First-principles data

bare Cu(100) surface, O atom (in OH; bonded to H, and to 4 Cu of the surface) of the adsorbed product of the step H2O → OH* + H* (H2O dissociates at a bond to H), adsorption density 0.99 nm⁻² by PBEsol ΔSCF on r²SCAN+rVV10 geometries (remark: the product may have lower forms) -> BE(O 1s) relative to the Fermi edge with single-line experimental calibration 531.51 eV